First-principles data

We ran vdW-DF2 on the point defect Al(As)^0 in CuAu-I InAlAs2 (32-atom cell) (remark: doubtful) and found that its net spin magnetisation per cell is 0.136 Bohr magnetons and its largest atomic spin magnetic moment is 0.039 Bohr magnetons.
When the (010) surface plane of Hf2NiCu in Amm2 (9.7 Å film) is calculated with WC (remark: doubtful: it includes the strain energy of another functional's geometry), the E_surf is 2.05 J/m².
We ran GGA-PBEsol on a neutral Ge vacancy (site 1 of 4) in SiGe in P3m1 (32-atom cell, Ge-rich) and found that its energy of formation is 3.20 eV.
We ran GGA-PBE on a neutral Si vacancy (site 4 of 4) in Si in C2/m (48-atom cell, from the pure elements) (remark: doubtful) and found that its energy of formation is 2.87 eV.
We ran r2SCAN meta-GGA on the point defect Si(Sb) (site 1 of 6) in TaNb5Sb6 in Cm (5.56% Si) and found that its calculated energy gap between occupied and unoccupied states is 0.000 eV.
When the point defect V(Sc)^0 in Sc4Co7Ge6 in Im-3m (34-atom cell) is calculated with r2SCAN meta-GGA, the near-Fermi-level density of states (DOS, window half-width ≈ 0.4 eV) is 0.650 states/eV per atom.
We ran HSE06@PBE on WMoTe4 in Pmma and found that its calculated band gap Eg is 1.15 eV.
When HfZrBr4Cl4 in P2 is calculated with PET-OMAD-S+D3(BJ) (machine-learned potential), the Voigt–Reuss–Hill shear modulus is 7.71 GPa, the Hill-averaged Young's modulus is 19.59 GPa, the maximum zone-centre vibrational frequency of the computational cell is 370.1 cm^-1 and the ΔE_mix vs. P2 HfZrCl8 and P2 HfZrBr8 is 0.269 meV atom⁻¹.
We ran r²SCAN+rVV10 on the point defect V(O)^0 in rutile-type RuO2 (24-atom cell, Ru-rich) (remark: doubtful: it includes the strain energy of another functional's geometry) and found that its energy of formation is 2.27 eV.
We ran DFT-LDA on the point defect V(Al)^0 in Ga3AlO6 in R3 (40-atom cell, from the pure elements) (remark: doubtful: it includes the strain energy of another functional's geometry) and found that its energy of formation is 12.44 eV.
We ran GGA-PBEsol on a neutral Ag interstitial in hcp Ag in P63/mmc (36-atom cell) (remark: doubtful: the k-mesh, or the interpolation on it, may be too coarse) and found that its near-Fermi-level density of states (DOS, window half-width ≈ 0.4 eV) is 0.266 states/eV per atom.
We ran CHGNet 0.3.0 (machine-learned potential) on the (100) surface plane of W2MoSi6 in C2/m (11.7 Å film) and found that its E_surf is 0.63 J/m².
When the (11-20) surface plane of AlIr in R-3m (4.2 Å film) is calculated with PBE+SOC, the calculated band gap Eg is 0.00 eV.
When Ta substituting for Sc in B2 ScAl in Pm-3m (1 in 16) is calculated with GGA-PBE (remark: doubtful: it includes the strain energy of another functional's geometry), the substitutional energy is 1.50 eV.
We ran PBE+D3(BJ) on Bi2TeSSe in Pm and found that its average nearest-neighbor distance around Te (CN = 3) is 3.088 Å and its average nearest-neighbor distance around S (CN = 3) is 2.883 Å.
When Cl substituting for O (next to 1 Ti and 2 Zr) in ZrTiO4 in Pmc21 (1 in 16) is calculated with GGA-PBEsol, the substitutional energy is 3.25 eV.
When the (010) surface plane of W2GeSi3 in Amm2 (11.5 Å film) is calculated with GGA-PBE, the electron work function is 4.34 eV.
We ran r2SCAN meta-GGA on the (11-20) surface plane of WC-type MoN (7.2 Å film) and found that its electron work function is 4.37 eV. In the lab, MoN (phase not stated) shows a work function of 5.33 eV (capacitor top electrode material).
We ran GGA-PBEsol on the point defect Al(Mn) in Fe2Mn in P-3m1 (11.1% Al) (remark: not the ground state) and found that its near-Fermi-level density of states (DOS, window half-width ≈ 0.4 eV) is 1.329 states/eV per atom, its near-EF spin polarization is -0.50 %, its net spin magnetisation per cell is 10.03 Bohr magnetons and its largest atomic spin magnetic moment is 1.419 Bohr magnetons.
We ran HSE06 hybrid DFT on a neutral S-on-Cd antisite in CdHgSTe in P3m1 (36-atom cell) and found that its net spin magnetisation per cell is 2.01 Bohr magnetons and its largest atomic spin magnetic moment is 0.461 Bohr magnetons.
When the (010) surface plane of RbTlTe in Pnma (7.7 Å film) is calculated with r²SCAN+D3(BJ) (remark: doubtful: it includes the strain energy of another functional's geometry), the E_surf is 0.28 J/m².
We ran r2SCAN meta-GGA on the (101) surface plane of defect stannite ZnIn2Se4 (10.2 Å film) and found that its CBM depth below vacuum is 4.59 eV.
When CsKSiF6 in F-43m is calculated with GGA-PBEsol, the static dielectric constant κ is 9.0.
We ran SCAN on a freestanding sheet of SiS2 in P21/c (1 layer) and found that its CBM depth below vacuum is 3.11 eV.
When the (100) surface plane of CoNi3Si4 in P21/m (7.7 Å film) is calculated with GGA-PBE, the average nearest-neighbor distance is 2.293 Å, the separation of the film's two opposite outermost atomic planes is 6.744 Å and the shortest interatomic distance is 2.279 Å.
We ran GGA-PBEsol on the point defect C(Si)^0 in Si4Ge3C in P-43m (64-atom cell) and found that its largest atomic shift in the host crystal is 0.362 Å.
We ran HSE06@PBE on a freestanding sheet of H4MgCdO4 in C2/m (1 layer) and found that its CBM depth below vacuum is 1.34 eV.
We ran DFT-LDA on the (110) surface plane of Ti3MoCo2 in Fmm2 (8.6 Å film) (remark: doubtful: it includes the strain energy of another functional's geometry) and found that its E_surf is 2.74 J/m².
We ran GGA-PBEsol on a (001) film of TiSi2 (about 8 Å thick) and found that its electron work function is 3.79 eV.
When the (110) surface of In in Fm-3m (11.8 Å film) is calculated with BLYP, the calculated band gap Eg is 0.00 eV. As measured, bulk In (phase not stated) has a band gap of 0 eV (a metal, no gap).
When Ca2Pd2Ge in Fdd2 is calculated with GGA-PBE (remark: doubtful: it includes the strain energy of another functional's geometry), the ΔHf is -0.74 eV atom⁻¹.
We ran r²SCAN+SOC on the (11-20) surface of Pb2CGe in R3m (4.9 Å film) (remark: doubtful: it includes the strain energy of another functional's geometry) and found that its E_surf is 0.67 J/m².